The 90° Shockley partial dislocation in boron monoarsenide (BAs) [F-43m] (Burgers vector 1/6⟨112⟩, line along ⟨110⟩, glide plane (111), core structure: glide set, with the single-period reconstruction, dipole array with cores 16 Å apart) was studied in r2SCAN (remark: not checked against measurements), where its prelogarithmic elastic factor equals 0.298 eV/Å and its excess volume per unit length (mean of the As and B cores) equals 0.8 Å³/Å. Within r2SCAN, the screw-oriented perfect dislocation in elemental silicon (Si) [Fd-3m] (1/2⟨110⟩ dislocation, line along ⟨110⟩, most stable core structure found, dipole array with a core–core distance of 19 Å) (remark: not checked against measurements) is found to have a prelogarithmic elastic factor of 0.483 eV/Å and an excess volume per unit length of 2.1 Å³/Å. The a+c mixed-character threading dislocation in indium mononitride (InN) [P63mc] (Burgers vector b = 1/3⟨11-23⟩, ξ ∥ [0001], glide plane (1-100), most stable core structure found, periodic dipole array, core–core distance 19 Å) was studied in r2SCAN (remark: not checked against measurements), where its prelogarithmic elastic factor equals 1.353 eV/Å and its excess volume per unit length (mean of two unlike cores) equals -2.6 Å³/Å. The 30° Shockley partial dislocation in cadmium(II) telluride (CdTe) [F-43m] (Burgers vector 1/6⟨112⟩, line along ⟨110⟩, glide plane (111), core structure: shuffle set, without the glide set's core column, dipole array with cores 21 Å apart) was studied in r2SCAN (remark: not checked against measurements), where its prelogarithmic elastic factor equals 0.054 eV/Å and its excess volume per unit length (mean of the Cd and Te cores) equals 7.8 Å³/Å. The perfect 60° dislocation in ZnSe [F-43m] (Burgers vector 1/2⟨110⟩, line along ⟨110⟩, glide plane (111), lowest core structure found, dipole array with cores 19 Å apart) was studied in r2SCAN (remark: not checked against measurements), where its prelogarithmic elastic factor equals 0.316 eV/Å and its excess volume per unit length (mean of the Se and Zn cores) equals 1.5 Å³/Å. Within r2SCAN, the Frank partial of vacancy type in SiC [P63mc] (4H polytype, Burgers vector 1/4[0001], line along ⟨11-20⟩, fault plane (0001), lowest core structure found, dipole array with cores 16 Å apart) (remark: not checked against measurements) is found to have a prelogarithmic elastic factor of 0.785 eV/Å and an excess volume per unit length (mean of the C and Si cores) of 1.5 Å³/Å.